{"formula": "Ru(CO) adsorbed on Ru/Si-terminated CsCl-type RuSi(110) precovered with 8.2 SiCl per nm²", "case": "slab area 0.97 × 10⁻¹⁴ cm² per cell", "xc": "r2SCAN+rVV10//rev-vdW-DF2", "remark": "the same calculation in rev-vdW-DF2 missed its lab check on clean surfaces; the layer rearranges into a higher form than its reference, and a lower one may exist; the layer has a lower arrangement that the search missed; the search may have missed a lower arrangement of the layer; the layer is metastable", "E_f (vs. Ru(s), CH4(g), H2O(g), H2(g)) [eV]": -0.77, "coverage-induced change in adsorption energy from the clean surface (positive if weaker) [eV]": -3.49}
{"formula": "beta-gallium oxide", "sg": "C2/m", "case": "substitutional tin impurity at the gallium site complexed with a substitutional calcium impurity at the gallium site, charge 0, on the Ga site with 6 O at 1.94 to 2.07 Å, atom: O with 2 Ga at 1.87 to 2.07 Å, 1 Sn at 2.07 Å and 1 Ca at 2.30 Å, 2.1 Å from the defect", "xc": "PBEsol ΔSCF on r2SCAN geometries", "remark": "such values missed their lab check", "O 1s core-level shift relative to the same site in the perfect crystal [eV]": -0.03, "O 1s XPS chemical shift vs. the mean of all oxygen sites in the defect-free crystal [eV]": 0.08}
{"formula": "monoclinic hafnium oxide", "sg": "P21/c", "case": "substitutional lutetium impurity at the hafnium site complexed with a substitutional carbon impurity at the oxygen site, charge +2, spin 1/2, on the O site with 3 Hf at a mean 2.08 Å, about C1 symmetry, nucleus: O with 1 C at 1.37 Å, 1 Hf at 2.13 Å and 1 Lu at 2.28 Å, 1.37 Å from the atom with the most spin", "xc": "HSE06", "atomic p spin population ρ_p (PAW sphere) [electrons]": 0.090}
{"formula": "amorphous ternary oxide containing gallium and zinc in a mole ratio of 5 to 1", "case": "O atom (bonded to 2 Ga and 1 Zn; 2.56 Å from the defect) at an O vacancy holding one H (charge -1; as H on metal; the missing O was bonded to 3 Ga; nearest metals Ga at 1.9 Å, Ga at 2.0 Å, Ga at 2.5 Å, Ga at 2.9 Å and Zn at 3.0 Å)", "xc": "r2SCAN", "remark": "not checked against measurements; a learned potential made the glass; metals trap two of the electrons; includes a lasting rearrangement of the glass; without the cell's charged background, about 0.2 eV higher per unit of positive charge; with the core hole its sign may differ", "initial-state O 1s core-level shift (CLS) from the mean O binding energy in the defect-free film [eV]": -0.42, "initial-state O 1s core-level binding energy shift relative to the same atom in the defect-free structure [eV]": -0.14}
{"formula": "Re", "sg": "P63/mmc", "case": "free-standing 1.05 nm diameter [10-10] nanowire, 28 atoms per repeat", "xc": "PBEsol on rescaled r2SCAN geometries", "remark": "functionals differ widely on its moments", "DOS at E_F [states/(eV atom)]": 1.18}
{"formula": "rock salt AlN with Sr on 8.33% of the cation sites and Sn on 8.33% of the cation sites", "case": "stress-free, one quasi-random Al40Sr4Sn4N48 cell", "xc": "r2SCAN+rVV10", "remark": "this method missed its lab check", "relative energy with respect to the wurtzite phase [meV per formula unit]": 436.3}
{"formula": "amorphous In-Ga oxide (In:Ga = 1:5)", "case": "H atom (neighbours Ga at 1.74 Å (which has 4 O), Ga at 1.77 Å (4 O); nearest O at 2.41 and 2.42 Å) at an O vacancy with two H 4.2 and 7.2 Å away (charge +2; as one H on metal and a hydroxyl; the missing O was bonded to 3 Ga; the metals nearest to the vacant site are Ga at 1.9 Å, Ga at 2.2 Å, Ga at 2.3 Å, Ga at 3.0 Å and Ga at 3.0 Å)", "xc": "r2SCAN", "remark": "such values missed their lab check, which had only other elements; a learned potential made the glass", "nuclear quadrupole coupling constant C_Q of ²H [MHz]": -0.040, "asymmetry η_Q of the quadrupole coupling tensor": 0.88}
{"formula": "two MoSSe layers stacked halfway between AbA BcB and AbA CaC, the top one Se-Mo-S and the bottom one S-Mo-Se from below", "case": "under a normal load of 2 GPa, stacking sequence read from the bottom, uppercase = anion", "xc": "HSE06-D3(BJ) on r2SCAN+rVV10 geometries", "remark": "not checked against measurements; sensitive to the layer spacing, which this method didn't relax", "H − H(AbA BcB) [meV per unit cell]": 39.33}
{"formula": "amorphous ternary oxide containing indium and zinc in a mole ratio of 5 to 1", "case": "O atom (bonded to 3 In; 3.74 Å from the defect) at interstitial H (charge +1; as a hydroxyl; nearest metals Zn at 2.4 Å, In at 2.7 Å, In at 2.8 Å, In at 3.0 Å and In at 3.5 Å)", "xc": "HSE06 on r2SCAN geometries", "remark": "such values missed their lab check; a learned potential made the glass", "¹⁷O quadrupolar coupling constant C_Q [MHz]": 5.78}
{"formula": "gallium antimonide (GaSb)", "sg": "F-43m", "case": "Ga recoil, E_PKA = 6.31 eV, single run, coordination 4 Sb, 144-atom box, 0 K, recoil angle ≈3° to [-1-1-1] and 68° to a PKA-to-neighbor bond vector, impact parameter b = 2.3 Å for Sb 4.5 Å ahead", "xc": "r2SCAN molecular dynamics", "ΔE_pot at 5.19 fs (relative to the pristine crystal) [eV]": 0.15, "ΔE_pot at 7.91 fs (relative to the pristine crystal) [eV]": 0.30, "ΔE_pot at 13.47 fs (relative to the pristine crystal) [eV]": 0.68, "ΔE_pot at 19.22 fs (relative to the pristine crystal) [eV]": 1.05, "ΔE_pot at 28.25 fs (relative to the pristine crystal) [eV]": 1.54, "ΔE_pot at 41.08 fs (relative to the pristine crystal) [eV]": 2.15}
{"formula": "amorphous ternary oxide containing indium and gallium in a mole ratio of 2 to 1", "case": "Ga atom (bonded to 5 O at 1.85 to 2.29 Å), quenched sample no. 4, free of defects", "xc": "HSE06 on r2SCAN geometries", "remark": "such values missed their lab check; a learned potential made the glass", "⁷¹Ga quadrupole coupling constant (C_Q) [MHz]": 20.2}
{"formula": "wurtzite gallium nitride", "sg": "P63mc", "case": "nitrogen vacancy complexed with a substitutional cadmium impurity at the gallium site, charge +1, spin 1/2, about Cs symmetry, nucleus: Ga with 4 N at 1.93 to 1.98 Å, 5.45 Å from the atom with the most spin, mean of 2 alike", "xc": "HSE06", "remark": "this charge is never the stable one; rough, as it's sensitive to the k-mesh; the isotropic part lacks core polarization", "smallest-magnitude principal value of the ⁶⁹Ga hyperfine tensor [MHz]": 15.7, "intermediate-magnitude principal value of the ⁶⁹Ga hyperfine tensor [MHz]": 16.0, "⁶⁹Ga A-tensor eigenvalue of largest magnitude [MHz]": 21.0}
{"formula": "[Hg(C2H8N2)2]2+ in water", "case": "roughly tetrahedral, singlet, ligand bound by 4 amine N; ligand, in any protonation state: ethylenediamine", "xc": "B3LYP-D4/C-PCM with no outer waters", "shortest Hg–N bond length to the ligand's amine N donors [Å]": 2.307, "longest Hg–N(amine) bond length [Å]": 2.335}
{"formula": "(100)-oriented orthorhombic Hf0.5Zr0.5O2 on amorphous SiO2", "case": "O vacancy with added 2 H (charge -2; 0.1 Å into the amorphous SiO2 from the interface; nearest its centre are Si at 1.0 Å, H at 1.4 Å and H at 1.5 Å) in a stack", "xc": "PBEsol on HSE06 geometries", "remark": "atoms' shifts narrowly missed their lab check; one small model of the interface; the alloy is an ordered stand-in", "initial-state contribution to the defect-induced O 1s binding-energy shift ΔE_B of an individual atom 3.6 Å from the defect center (algebraically lower of 2 distinct shifts at that distance) [eV]": -0.67, "initial-state O 1s BE shift due to the defect for the atom with the higher of 2 distinct values 3.6 Å from its center [eV]": -0.51, "defect-induced O 1s BE shift in the initial-state approximation (one atom, 3.7 Å from the defect center) [eV]": -0.71, "defect-induced O 1s BE shift in the initial-state approximation (one atom, 3.8 Å from the defect center) [eV]": -0.48, "initial-state contribution to the defect-induced O 1s binding-energy shift ΔE_B of an individual atom 3.9 Å from the defect center (algebraically lower of 2 distinct shifts at that distance) [eV]": -0.47, "initial-state O 1s BE shift due to the defect for the atom with the higher of 2 distinct values 3.9 Å from its center [eV]": -0.38}
{"formula": "MoP", "sg": "P-6m2", "case": "interstitial Zn", "xc": "RPBE on r2SCAN geometries", "remark": "not checked against measurements", "heat of solution of Zn from bulk zinc [eV]": 4.59}
{"formula": "Si substituting for Ru at the coincidence interface of RuAl(110) with Si-terminated 3C-SiC(111)", "case": "one solute atom per 1.64 nm², matched at 13:20 surface cells, rotated by 16.1°, SiC strained by 0.8% and -1.3%", "xc": "r2SCAN", "remark": "this method missed its lab check; an idealized interface, with no sites tried inside the SiC; the host has moments that may be an artifact; includes a transfer of charge that parted faces wouldn't have", "Rice-Wang change in work of separation per solute atom, solute on the SiC fracture surface (negative if embrittling) [eV]": -0.36, "change in ideal work of separation per unit area on solute segregation, solute remaining on the SiC surface [J m-2]": -0.04}
{"formula": "a-In–Ga–Zn–O with cation ratio In:Ga:Zn = 3:2:1", "case": "Ga atom (bonded to 4 O; 2.44 Å from the defect) at interstitial H (charge -1; as a hydroxyl; nearest metals Ga at 2.4 Å, In at 2.8 Å, In at 3.0 Å, In at 3.2 Å and Ga at 3.2 Å)", "xc": "r2SCAN", "remark": "not checked against measurements; a learned potential made the glass; it may ionize in a larger cell; metals trap two of the electrons, and in HSE06 such forms are almost never as stable as charge +1; includes a lasting rearrangement of the glass; without the cell's charged background, about 0.2 eV higher per unit of positive charge; with the core hole its sign may differ", "initial-state Ga 1s core-level shift (CLS) from the mean Ga binding energy in the defect-free film [eV]": -0.27, "initial-state Ga 1s core-level binding energy shift relative to the same atom in the defect-free structure [eV]": -0.38}
{"formula": "monolayer of Al2Se2Te adopting the α-In2Se3 structure, layer sequence Se–Al–Te–Al–Se from top to bottom", "case": "uniform P reversal with clamped lattice, initial state with the 4-coordinated metal below and the 6-coordinated metal above, s the all-atom path length", "xc": "r2SCAN+rVV10", "remark": "not checked against measurements", "electrostatic potential difference at s = 2.19 Å (top vacuum minus bottom vacuum) [V]": -0.36, "electrostatic potential difference at s = 2.51 Å (top vacuum minus bottom vacuum) [V]": 0.00}
{"formula": "amorphous In-Ga-Zn oxide (In:Ga:Zn = 1:2:1)", "case": "O atom (bonded to 3 In and 1 Ga; 3.01 Å from the defect) at an O vacancy (charge 0; the missing O was bonded to 1 In, 1 Ga and 1 Zn; nearest metals Ga at 1.7 Å, In at 1.8 Å, Zn at 1.9 Å, Ga at 3.7 Å and In at 4.0 Å)", "xc": "LAK on r2SCAN geometries", "remark": "such values missed their lab check; a learned potential made the glass", "¹⁷O quadrupolar coupling constant C_Q [MHz]": -2.76}
{"formula": "Al on In's site near the interface of amorphous HfO2 on amorphous In3GaZn2O8", "case": "0.6 Å into the amorphous In3GaZn2O8 from interface 2, at a site bonded to 6 O", "xc": "TASK", "remark": "one site in one model; shallow levels aren't counted", "Fermi-level-independent charge state in the band gap of amorphous In3GaZn2O8 [e]": 0.00}
{"formula": "missing O atom near the interface of Al-doped HfO2/SiO2 on an Si(001) substrate", "case": "0.8 Å into the amorphous SiO2 from interface 2, the first interface of SiO2 with HfO2, total charge 0, reaction: Si-Si + a free H atom → Si• + H-Si, or a bridge of H", "xc": "r2SCAN+rVV10", "remark": "one path at one site in one model; may include a change elsewhere in the stack; not checked against measurements", "saddle-point energy relative to the neutral site and a free H atom [eV]": -0.07, "final-state energy vs. neutral site plus a gas-phase H atom [eV]": -0.98}
{"formula": "amorphous In-Ga oxide (In:Ga = 3:1)", "case": "In atom (bonded to 5 O at 2.04 to 2.44 Å), defect-free, quenched sample 8", "xc": "HSE06 on r2SCAN geometries", "remark": "such values missed their lab check, which had only other elements; a learned potential made the glass", "¹¹⁵In quadrupole coupling C_Q (eQV_zz/h) [MHz]": 234}
{"formula": "wurtzite aluminum nitride", "sg": "P63mc", "case": "substitutional tantalum impurity at the aluminum site, spin magnetic moments of 0 and 1 μB in charge states +2 and +1, respectively", "xc": "DD-r2SCAN", "remark": "such values missed their lab check", "E_em^vert (e⁻ capture, initial q = +2) [eV]": 2.00, "vertical photoionization energy for electron emission from charge state +1 [eV]": 3.75, "classical (Franck-Condon) emission energy for radiative hole capture at charge +1 [eV]": 2.90, "vertical photoionization energy for hole emission from charge state +2 [eV]": 4.65}
{"formula": "4H-SiC", "sg": "P63mc", "case": "O on C's site next to a vacancy of C, on the hexagonal site of C and the quasi-cubic site of C, net spin 1 μB at charge +3 and 0 μB at charge +2", "xc": "DD-r2SCAN", "remark": "one charge is never the lowest (negative U); the pair isn't bound at some charges", "ε(2+/3+) − E_v [eV]": 0.44, "E_c − ε(2+/3+) [eV]": 3.07}
{"formula": "the reaction HCHO* → HCO* + H* on Ru(0001) precovered with 5.9 C2H5 per nm²", "case": "1.02 nm² cell", "xc": "RPBE//rev-vdW-DF2", "remark": "the layer rearranges into a higher form than its reference, and a lower one may exist; an adsorbed state may be short-lived", "activation barrier for the back reaction starting from separately adsorbed products [eV]": 0.57}
{"formula": "aqueous reaction Si(CH3)2(OSiH3)(C(CH3)3) + HF → SiF(CH3)2(C(CH3)3) + SiH3(OH)", "case": "1 M undissociated species in pure water, implicit solvent only", "xc": "PBE0-D3(BJ)/SMD//B3LYP-D4", "remark": "checked against only a few measurements; the continuum hydrates HF too weakly", "Δ_rG(25 °C) [kJ mol⁻¹]": -34.2}
{"formula": "α-cristobalite SiO2(101) with 4.9 single silanols per nm²", "case": "band of the O-H stretch of weakly hydrogen-bonded OH bonded to Si (the 3rd highest in wavenumber of 3 such; one mode per cell) at the reacting site after the step Hf-O-H* + HfCl4 → Hf-O-HfCl3* + HCl (earlier: HfCl4 binds at O-H and loses Cl as HCl, then H2O replaces the grafted group's Cl with OH, releasing HCl (three times)), 1.6 nm² cell", "xc": "PBEsol", "remark": "the product may have lower forms", "average length of the bonds undergoing the stretching vibration [Å]": 0.988}
{"formula": "gas-phase dissociative ionization e⁻ + MoCl4(thf)2 → MoCl3(thf)2⁺ + Cl + 2 e⁻", "case": "thf: tetrahydrofuran", "xc": "B2GP-PLYP-D3(BJ)//ωB97X-D3(BJ)", "remark": "not checked against measurements", "0 K thermochemical threshold energy [eV]": 9.16}
{"formula": "rupture of the Si-N bond of Si(NHSiH3)2(OH)-NHSiH3 (cluster model of silicon nitride) in aqueous solution by H2O2 with its O-O bond kept", "case": "associative attack at 1 molar etchant, with 3 more water molecules included explicitly", "xc": "LC-ωPBE-D3(BJ)/SMD//B3LYP-D4", "remark": "this method missed its lab check; ωB97M-V's Si-N barriers are far below those from measured etch rates", "Gibbs free energy of activation ΔG‡ at 25 °C for the greatest climb from the reactants or any previously reached minimum [kJ mol⁻¹]": 96.6, "log₁₀(k_TST/s⁻¹) per bond (25 °C, [etchant] = 1 M)": -4.1}
{"formula": "(0001) slab in vacuum with 7 cation layers cleaved from bulk wurtzite ZnO (space group P6_3mc)", "case": "2×2 cell, 2 OH⁻ on the positive face and 2 H⁺ on the negative face, 1 Ca substituting Zn per 36 Å² cell, dopants in the middle layers", "xc": "r2SCAN on r2SCAN+rVV10 geometries", "remark": "not checked against measurements", "solution energy (taking up rock-salt CaO and giving off wurtzite ZnO) [eV per Ca]": 0.760}
{"formula": "γ-InSe (R3m) with 3.12 at.% of the Se sublattice occupied by Br (5.3×10^20 cm^-3)", "case": "bulk layered solid, neutral supercell doping, In-bonded site (3 neighbors) in the +z half of its layer, frozen undoped r2SCAN+rVV10 lattice, site point group 3m, scalar-relativistic (no SOC)", "xc": "TASK on r2SCAN+rVV10 geometries", "remark": "not checked against measurements; another form is close in energy, and other methods may prefer it", "E_F relative to the CB edge (undoped host, rigid bands, equal number of added electrons) [eV]": 0.687, "D(E_F) for rigid bands of the pure host at matched electron density [per eV per cm³]": 4.5e+21}
{"formula": "hydroxylated tetragonal SrTiO3(001) surface with SrO termination in reconstructed form, carrying OH that bridge two Sr and lattice OH, after 1.7 OH per nm² were exchanged for F", "case": "periodic surface cell, 1.21 nm² in area", "xc": "r2SCAN+rVV10", "mean Bader charge of added F bonded to 2 Sr [e]": -0.85, "d(F-Sr), mean for added F bonded to 2 Sr [Å]": 2.448}